Computed values

According to transition-state theory on rev-vdW-DF2//r2SCAN+rVV10, the reaction [C6H6N]* + MoCl5 → Cl* + [C6H6N]MoCl4 at a full inhibitor layer of aniline (bound by aniline + OH* → C6H6N* + H2O; 3.8 per nm²) on model Ru native oxide: disordered RuO2 overlayer on Ru(0001), 3.8 OH per nm² (1.57 nm² surface unit cell, gas-phase pressure of 10 Pa) (remark: not checked against measurements; a structure isn't fully relaxed; from a constrained structure, not a true saddle; its electronic state is in doubt; one patch of a glass that a learned potential made; the adsorbed precursor is ionized, so this holds only at about one per cell; with estimated vibrations) has a log10(r_net / s⁻¹) per site at 250 °C, competing reactions neglected of -5.8, a log10(r_net / s⁻¹) per site at 400 °C, competing reactions neglected of -4.9 and a log10(r_net / s⁻¹) per site at 550 °C, competing reactions neglected of -4.4.

According to transition-state theory on optB88-vdW//r2SCAN+rVV10, the reaction Si-H* + MoCl5 → Si-Cl* + MoHCl4 at a full inhibitor layer of butanethiol (bound by BuSH + NH2* → C4H9S* + NH3; 3.4 per nm²), less one molecule per cell, on Si(100)-(2×1) surface with one NH2 and one H per dimer and all NH2 groups aligned on one side of the row (1.18 nm² surface unit cell, gas-phase pressure of 10 Pa) (remark: not checked against measurements; an electron may have moved between the precursor and the surface; with estimated vibrations) has a log10(r_net / s⁻¹) per site at 250 °C, competing reactions neglected of 2.6, a log10(r_net / s⁻¹) per site at 400 °C, competing reactions neglected of 1.9 and a log10(r_net / s⁻¹) per site at 550 °C, competing reactions neglected of 1.5.

According to r2SCAN+rVV10, the reaction C4H10O3P* + H2O → BuPO3H2 + OH* at a full inhibitor layer of butylphosphonic acid (bound by BuPO3H2 → PC4H10O3* + ½ H2; 5.6 per nm²) on bare TiN(100) (1.78 nm² cell) (remark: this method missed its lab check on layers' densities and losses; a higher saddle may lie on the way; its electronic state is in doubt) has an ETS − EIS, with the adsorbed state as initial state (IS) of 1.65 eV.

At the r2SCAN+rVV10 level, the reaction O-[C3H9Si]* + Y(MeCp)3 → O-Y(MeCp)2* + [C3H9Si]MeCp (Y(MeCp)3 = tris(methylcyclopentadienyl)yttrium) at a full inhibitor layer of (dimethylamino)trimethylsilane (bound by SiMe3(NMe2) + H* → SiC3H9* + C2H7N; 2.5 per nm²), less one molecule per cell, on amorphous HfO2 with 6.7 OH per 100 Å² of surface (1.19 nm² of surface per supercell) (remark: a spectator ligand has slipped on or left its metal; one patch of a glass that a learned potential made) shows a qB(reacting O, TS) from Bader charge analysis of -1.40 e, a qB(reacting Si, TS) from Bader charge analysis of 2.87 e, a qB(reacting Y, TS) from Bader charge analysis of 2.06 e and a qB(reacting C, TS) from Bader charge analysis of -0.50 e.

According to transition-state theory on r2SCAN+rVV10, the reaction [C2H3O2]* + Hf(OiPr)4 → OiPr* + [C2H3O2]Hf(OiPr)3* (Hf(OiPr)4 = tetraisopropoxohafnium) at a full inhibitor layer of acetic acid (bound by AcOH → C2H3O2* + ½ H2; 6.7 per nm²) on bare Cu(111) slab (1.48 nm² surface unit cell, gas-phase pressure of 10 Pa) (remark: not checked against measurements; a lower path may exist; with estimated vibrations) has a log10 A (s⁻¹), reaction from the adsorbed state, 250 °C of 11.9 and a log10 of the first-order rate constant for reaction of the adsorbed species, in s⁻¹, at 250 °C of -12.4.

According to transition-state theory on optB88-vdW//r2SCAN+rVV10, the reaction N-H* + HfCp(NMe2)3 → N-Hf(C5H5)(NMe2)2* + HNMe2 (HfCp(NMe2)3 = (cyclopentadienyl)tris(dimethylamido)hafnium) on α-cristobalite SiO2(101) with 4.9 NH2 per nm² (1.63 nm² cell, gas at 10 Pa) (remark: r2SCAN+rVV10 missed its lab check on sticking probabilities; the slab has a lower form; the surface is metastable, as it has a lower form) has a log10(r_net / s⁻¹) per site at 150 °C, competing reactions neglected of 1.5, a log10(r_net / s⁻¹) per site at 250 °C, competing reactions neglected of 0.4, a log10(r_net / s⁻¹) per site at 350 °C, competing reactions neglected of -0.3 and a log10(r_net / s⁻¹) per site at 450 °C, competing reactions neglected of -0.8.

According to transition-state theory on r2SCAN+rVV10, the reaction [C6H5FN]* + Ru(tmm)(CO)3 → [C6H5FN]Ru(tmm)(CO)2* + CO (Ru(tmm)(CO)3 = tricarbonyl(trimethylenemethane)ruthenium) at a full inhibitor layer of FC6H4NH2 (bound by FC6H4NH2 → C6H5NF* + ½ H2; 2.5 per nm²), less one molecule per cell, on bare Ru(0001) (1.57 nm² cell, gas at 10 Pa) (remark: not checked against measurements; from a constrained structure, not a true saddle; with estimated vibrations) has a log10(r_net / s⁻¹) per site at 150 °C, competing reactions neglected of -7.8, a log10(r_net / s⁻¹) per site at 250 °C, competing reactions neglected of -6.6 and a log10(r_net / s⁻¹) per site at 350 °C, competing reactions neglected of -5.7.

According to r2SCAN+rVV10, H2O adsorbed on a full inhibitor layer of 2,2,6,6-tetramethyl-3,5-heptanedione (enol) (bound by Hthd + NH2* → C11H19O2* + NH3; 1.7 per nm²) on a-Si3N4 with an areal density of 4.3 per nm² for NH2 and 4.3 per nm² for NH (1.16 nm² of surface per supercell) (remark: one patch of a glass that a learned potential made; the slab has a lower form) has a dipole moment change per cell upon adsorption (positive end outward = positive) of -0.02 e Å, a ZPE correction to the adsorption energy of 0.10 eV and a harmonic adsorption entropy at 250 °C and 1 bar of -144 J/(mol K).

According to transition-state theory on optB88-vdW//r2SCAN+rVV10, the reaction O-H* + MoO2Cl2 → O-MoO2Cl* + HCl on GaN(0001), with OH on three in four of the top Ga atoms and H2O on the rest (1.05 nm² cell, gas at 10 Pa) (remark: not checked against measurements; other bonds change too; the polar slab has an unscreened field; the slab has a lower form) has an Arrhenius activation energy for product desorption into the gas phase at 250 °C of 0.32 eV and a log10 of the rate coefficient for desorption of the gaseous product in s⁻¹ at 250 °C of 12.5.

According to transition-state theory on optB88-vdW//r2SCAN+rVV10, bis(cyclopentadienyl)dimethylhafnium adsorbed on bare Mo(110) slab (1.12 nm² surface unit cell, gas-phase pressure of 10 Pa) (remark: not checked against measurements; the adsorbed molecule has a nearly broken bond) has a common logarithm of the fraction of sites occupied by the intact molecule at equilibrium at 250 °C, disregarding reactions of 0.0.

According to transition-state theory on rev-vdW-DF2//r2SCAN+rVV10, tris(acetylacetonato)ruthenium adsorbed on bare TaN(100) (cubic, distorted) (1.54 nm² of surface per supercell) (remark: not checked against measurements; a structure isn't fully relaxed; crowded by its periodic images; its electronic state is in doubt; the adsorbed molecule has a nearly broken bond; the ideal slab's distortion is peculiar to this cell) has a kB T² d ln k_des/dT for molecular desorption at 250 °C of 6.12 eV, a 150 °C rate constant for desorption as the intact molecule, as log10(k/s⁻¹) of -47.7, a 250 °C rate constant for desorption as the intact molecule, as log10(k/s⁻¹) of -33.8, a 350 °C rate constant for desorption as the intact molecule, as log10(k/s⁻¹) of -24.3 and a 450 °C rate constant for desorption as the intact molecule, as log10(k/s⁻¹) of -17.5.

At the r2SCAN+rVV10 level, the reaction MoO2Cl2 → MoO2Cl* + Cl* at a full inhibitor layer of aniline (bound by aniline + OH* → C6H6N* + H2O; 3.6 per nm²) on native oxide of Co metal (wurtzite CoO(0001) model, 5.7 bridging OH groups per nm²) (1.40 nm² of surface per supercell) (remark: not checked against measurements; a higher saddle may lie on the way; from a constrained structure, not a true saddle) shows a transition-state energy referenced to the reactants at infinite separation of -1.87 eV, an ETS − EIS, with the adsorbed state as initial state (IS) of 0.09 eV and an inhibitor-induced shift in transition-state energy (inhibited minus uninhibited surface, each at its best site) of 0.61 eV.

According to transition-state theory on optB88-vdW//r2SCAN+rVV10, H2O adsorbed on a full inhibitor layer of bis(dimethylamino)dimethylsilane (bound by SiMe2(NMe2)2 → SiC6H17N2* + ½ H2; 1.2 per nm²) on bare Pt(111) slab (1.67 nm² of surface per supercell) (remark: r2SCAN+rVV10 missed its lab check on layers' densities and losses) has a kB T² d ln k_des/dT for molecular desorption at 250 °C of 0.41 eV, a 150 °C rate constant for desorption as the intact molecule, as log10(k/s⁻¹) of 9.1, a 250 °C rate constant for desorption as the intact molecule, as log10(k/s⁻¹) of 10.1, a 350 °C rate constant for desorption as the intact molecule, as log10(k/s⁻¹) of 10.7 and a 450 °C rate constant for desorption as the intact molecule, as log10(k/s⁻¹) of 11.2.

According to transition-state theory on optB88-vdW//r2SCAN+rVV10, W(CO)6 adsorbed on a full inhibitor layer of aniline (bound by aniline → C6H6N* + ½ H2; 2.7 per nm²), less one molecule per cell, on bare W(110) (1.48 nm² cell, gas at 10 Pa) (remark: not checked against measurements; with estimated vibrations) has a common logarithm of the fraction of sites occupied by the intact molecule at equilibrium at 250 °C, disregarding reactions of -9.3.

At the transition-state theory on ωB97M-V//r2SCAN+rVV10 level, the reaction [C4H9S]* + Hf(NMe2)4 → NMe2* + [C4H9S]Hf(NMe2)3 (Hf(NMe2)4 = tetrakis(dimethylamido)hafnium) at a full inhibitor layer of butanethiol (bound by BuSH + OH* → C4H9S* + H2O; 5.8 per nm²) on hydroxylated hexagonal La2O3(0001) (10.0 OH/nm²) (1.20 nm² surface unit cell, gas-phase pressure of 10 Pa) (remark: not checked against measurements; from a constrained structure, not a true saddle; the final products' energy is unknown; the slab has a lower form; the surface has many forms, and lower ones may exist; with estimated vibrations) shows a log10(r_net / s⁻¹) per site at 150 °C, competing reactions neglected of -108.7, a log10(r_net / s⁻¹) per site at 250 °C, competing reactions neglected of -89.5 and a log10(r_net / s⁻¹) per site at 350 °C, competing reactions neglected of -76.4.

According to rev-vdW-DF2//r2SCAN+rVV10, the reaction O-H* + HfCp(NMe2)3 → O-Hf(C5H5)(NMe2)2* + HNMe2 (HfCp(NMe2)3 = (cyclopentadienyl)tris(dimethylamido)hafnium) on hydroxylated rutile SnO2(110), with 4.7 terminal OH and 4.7 bridging OH per nm² (1.29 nm² of surface per supercell) (remark: not checked against measurements; sensitive to the slab's thickness) has a final-state energy with products adsorbed, relative to reactants at infinite separation of -1.24 eV, an energy of the separated products relative to the separated reactants of -0.92 eV, an energy of the separated products relative to the separated reactants, with surface annealing of -0.93 eV and a by-product desorption energy of 0.32 eV.